Simulation summary

crystal, symmetry, system, functional, remark, result
CoTaW6, P4/mmm, with the lattice vectors of TaW6Mo, BLYP, -, density of states within about 0.2 eV of the Fermi level 0.738 states/eV per atom; spin polarisation near the Fermi level -16.34 %; largest spin moment on one atom 1.278 μB
AgAl6Co, P-6m2, -, SCAN, -, density of states within about 0.2 eV of the Fermi level 0.489 states/eV per atom
Ni4Rh, I4/mmm, "(001) biaxial strain, ε = -1%", rVV10, -, "density of states within about 0.2 eV of the Fermi level 1.557 states/eV per atom; spin polarisation near the Fermi level -61.55 %; largest spin moment on one atom 0.738 μB; orbital moment of the most magnetic element 0.058 μB; energy relative to the unstrained cell 1.731 meV/atom; mean in-plane stress, positive in tension -2.569 GPa"
PtS3SnTe, P3m1, uniaxial strain ε = +0.8% along [11-20], DFT-HSE06, -, density of states within about 0.2 eV of the Fermi level 0.152 states/eV per atom
GaHfPdRu, F-43m, -, DFT-r2SCAN, -, density of states within about 0.2 eV of the Fermi level 0.630 states/eV per atom; mean Fermi velocity 4.285 10⁵ m/s; elastic constant C11 173.1 GPa; elastic constant C12 201.7 GPa; elastic constant C44 78.92 GPa
FeSc6Se2, P-62m, -, DFT (LDA), -, density of states within about 0.2 eV of the Fermi level 1.098 states/eV per atom
barium vanadium sulfide, Pm-3m, pressure: 2 GPa, DFT-r2SCAN, -, density of states within about 0.2 eV of the Fermi level 0.655 states/eV per atom; spin polarisation near the Fermi level 86.26 %
CdGaMgTi, Pmmm, "(010) biaxial strain, ε = -1%", DFT-r2SCAN, -, "density of states within about 0.2 eV of the Fermi level 0.454 states/eV per atom; mean Fermi velocity 4.478 10⁵ m/s; energy relative to the unstrained cell 2.159 meV/atom; mean in-plane stress, positive in tension -1.745 GPa"
Ni2Al3, P63/mmc, at 6 GPa, DFT-PBEsol, -, density of states within about 0.2 eV of the Fermi level 0.441 states/eV per atom
CuRu4, I4/m, -, MS-B86bl, -, density of states within about 0.2 eV of the Fermi level 1.211 states/eV per atom
Pd2BiTe, P-6m2, -, DFT-PBEsol, -, density of states within about 0.2 eV of the Fermi level 0.512 states/eV per atom; mean Fermi velocity 5.968 10⁵ m/s; shear modulus (Hill average) 26.27 GPa; Young's modulus (Hill average) 73.04 GPa; elastic constant C11 139.2 GPa; elastic constant C12 105.0 GPa
MnNi, Cmmm, -, LDA+SOC, doubtful, "density of states within about 0.2 eV of the Fermi level 1.039 states/eV per atom; largest spin moment on one atom 2.597 μB; largest orbital moment on one atom, in size 0.020 μB"